Computed values

r2SCAN run on Au4Pd3Zn2 (space group C2/m, No. 12) finished: DOS(EF) = 0.30 per eV per atom